orthorhombic GeNV3 [No. 63], (001) in-plane biaxial strain of +3.6% | SCAN | DOS within ~0.2 eV of E_F 0.716 states/eV per atom
trigonal ordered Zr1.5Ti0.5CSn [No. 156] | PET-OMAD-S (machine-learned potential) | Hill shear modulus 78.05 GPa | aggregate Young's modulus Y (VRH) 193.7 GPa | c11 222.6 GPa | c12 75.06 GPa | c13 73.79 GPa | c33 231.3 GPa
monoclinic Ni7Ta2 [No. 12] | LDA (remark: doubtful: it includes the strain energy of another functional's geometry) | formation energy -0.3 eV atom⁻¹
rhombohedral LuOSi [No. 166], +3.38% [11-20]/[1-100] shear strain | LAK | hole effective mass m_h* harmonically averaged over directions 0.659 m_0 | total energy per atom referenced to zero strain 4.211 meV per atom | τ 2.447 GPa
tetragonal ordered Ba0.5Sr0.5FeO3 [No. 123], +6.75% [001]/[100] shear strain | HSE12s | net spin moment 0.8 μB/atom
Cr4AgZnTe8 [F-43m] | r²SCAN | calculated density 6.201 g/cm³ | mean nearest-neighbor separation 2.699 angstrom | lattice constant a 11.45 angstrom | mean Te-site bond distance (CN = 4) 2.732 angstrom
Mn2FeAl3 [P4/mmm], +2% biaxial strain in the (001) plane, other dimensions held | PET-OMat-S (machine-learned potential) | total energy per atom referenced to zero strain 9.703 meV per atom | average in-plane stress (σ_xx + σ_yy)/2 (tensile > 0) 5.768 GPa
trigonal AgLaO8SSe [No. 156] | PET-MAD-S 1.6 (machine-learned potential) | average volume per atom 16 Å3/atom
rhombohedral CoNiSi3V [No. 160], +2.25% [1-100] uniaxial strain | SevenNet-0 (machine-learned potential) | average volume per atom 13 Å3/atom
cubic PuSi [No. 221] | r²SCAN | formation energy -0.4 eV atom⁻¹
Ti6RuTeSe [P-62m] | MS-B86bl (remark: doubtful: it includes the strain energy of another functional's geometry) | ΔE vs. P-6 order 2.178 meV per atom
hexagonal In2Lu [No. 191] | SevenNet-l3i5 (machine-learned potential) | Hill shear modulus 8.14 GPa | aggregate Young's modulus Y (VRH) 23.35 GPa | largest normal-mode wavenumber at the simulation cell's Brillouin-zone center 125.0 cm^-1 | isotropic Poisson ratio (VRH) 0.434 | speed of sound (longitudinal, polycrystalline) 2.771 km s⁻¹ | v_t (polycrystal) 0.947 km s⁻¹